Simulation summary

| crystal | space group | system | method | result |
|---|---|---|---|---|
| Zn<sub>6</sub>CAs<sub>2</sub> | P-31m | at 10 GPa | GGA-PBEsol | density 6.925 g/cm³; mean distance to the nearest neighbour 2.111 Å; mean distance from the Zn site to its first shell of neighbours 2.020 Å |
| NaHgTe | C2/m | - | GGA-PBEsol | density 6.168 g/cm³; mean distance to the nearest neighbour 2.797 Å; lattice constant a 7.987 Å; lattice constant b 5.741 Å; lattice constant c 8.256 Å; β of the conventional cell 92.64 ° |